Computed values

| Compound | Space group | System | Method | Work function [eV] |
|---|---|---|---|---|
| (011) Y2Ag2Zn surface | No. 71 | - | r2SCAN meta-GGA | 3.1 |
| (20-1) Ba8Au5 surface | No. 12 | - | r2SCAN meta-GGA | 2.7 |
| (001) CeScSi-type TbTiGe surface | - | - | r2SCAN meta-GGA | 2.4 |
| LaMg4Cu2 | P42/mnm | (110) surface | r2SCAN meta-GGA | 3.4 |
| (310) ScZr4N surface | No. 15 | - | r2SCAN meta-GGA | 3.5 |
| (331) Heusler Co2TaAl surface | - | - | r2SCAN meta-GGA | 4.5 |
| TiNb5C4 | C2/m | (11-2) surface | r2SCAN meta-GGA | 3.9 |
| (211) Zr3Zn2O surface | No. 213 | - | r2SCAN meta-GGA | 3.4 |
| (101) Fe2Pt5 surface | No. 15 | - | r2SCAN meta-GGA | 4.8 |
| (131) Ru3Al2Ge surface | No. 65 | - | r2SCAN meta-GGA | 4.7 |
| HfNbGe | Pnma | (001) surface | r2SCAN meta-GGA | 4.1 |
| (041) Fe2Co5Ge surface | No. 55 | - | r2SCAN meta-GGA | 4.8 |
| (103) NdAu2Al2 surface | No. 129 | - | r2SCAN meta-GGA | 4.0 |
| (151) YMnB surface | No. 63 | - | r2SCAN meta-GGA | 2.5 |
| (105) AcGe2 surface | No. 141 | - | r2SCAN meta-GGA | 3.5 |
| (100) Y11Ni4In9 surface | No. 65 | - | r2SCAN meta-GGA | 3.0 |
| (211) Ta4W5 surface | No. 139 | - | r2SCAN meta-GGA | 4.4 |
| (110) Zr5Hg3 surface | No. 123 | - | r2SCAN meta-GGA | 3.8 |
| (001) Nb5S2 surface | No. 139 | - | rev-vdW-DF2 | 4.4 |
| (103) ordered FeGe0.5Si0.5 surface | No. 123 | NSP calculation | GGA-PBEsol | 4.8 |
| (11-22) La5Pb3 surface | No. 193 | - | r2SCAN meta-GGA | 3.1 |
| (100) ZrRh2Cd surface | No. 225 | - | r2SCAN meta-GGA | 3.9 |
| (001) CuSbAs2 surface | No. 122 | - | r²SCAN+rVV10 | 4.5 |
| (001) Y4Mg3Co2 surface | No. 10 | - | r²SCAN+rVV10 | 3.5 |
| (114) MnPd7As2 surface | No. 139 | - | r2SCAN meta-GGA | 4.9 |
| (110) SrPtSi2 surface | No. 63 | - | r²SCAN+rVV10 | 2.7 |
| (001) Pd6Ag5Sn surface | No. 10 | - | RPBE | 4.4 |
| Nb3Be3Ga2 | Cmcm | (114) surface | r2SCAN meta-GGA | 4.6 |
| (201) Sc2Cu2In surface | No. 127 | - | r2SCAN meta-GGA | 3.7 |
| (100) rock-salt scandium monoantimonide surface | - | - | r²SCAN+rVV10 | 4.3 |
| PtGe2 | Pnnm | (001) surface | RPBE | 4.5 |
| TiVIr2 | Cmcm | (111) surface | r2SCAN meta-GGA | 4.3 |